When the indium tin antimonide InSnSb in P3m1, #156 (uniaxial strain ε = -1.5% along [0001]) is calculated with LDA (remark: doubtful), the mean Fermi velocity ⟨vF⟩ is 8.486 10⁵ m/s.
When L12 Au₃Cu is calculated with optB86b-vdW, the mean Fermi velocity ⟨vF⟩ is 8.376 10⁵ m/s.
We ran rev-vdW-DF2 on intermetallic GaAg₃ in Pm3̄m, #221 (remark: doubtful) and found that its mean Fermi velocity ⟨vF⟩ is 11.17 10⁵ m/s.
When AgGa2Ge in P4/mmm (on the lattice of MgGa2Ge) is calculated with MS-B86bl (remark: doubtful), the mean Fermi velocity ⟨vF⟩ is 11.32 10⁵ m/s.